Compound & Symmetry & Case & Method & Remark & Work function φ [eV] & experiment \\
\hline
ScZrRuFe & F-43m & (110) surface, 4.5 Å film & PBEsol+SOC & - & 3.7 & - \\
CrSi2 (chromium disilicide) & Fddd, no. 70 & (001) slab, 10.5 Å thin film & LAK & - & 4.1 & CrSi2 (P6222): work function = 3.9 eV (approximate mid-value of reported values) \\
(100)-oriented Hf2PdCu2 surface & P4/mbm, no. 127 & 6.8 Å thin film & r²SCAN+D3(BJ)-ATM & - & 3.8 & - \\
(10-11)-oriented Mg4Au2In surface & R-3m, no. 166 & 4.0 Å thin film & HSE06 & doubtful & 3.2 & - \\
In2VO5 & Cmcm & (001) surface, 5.1 Å film & PBEsol & - & 3.4 & - \\
HfIrSn & - & (110)-oriented slab, approximately 9 Å thick & HSE06 & doubtful: this k-mesh is coarse for a metal & 4.0 & - \\
(0001)-oriented Ni3Sn-type UPt3 surface & - & 9.9 Å thin film & PBEsol & - & 4.4 & - \\
In8Al & - & (100)-oriented slab, approximately 10 Å thick & PBEsol & - & 3.8 & - \\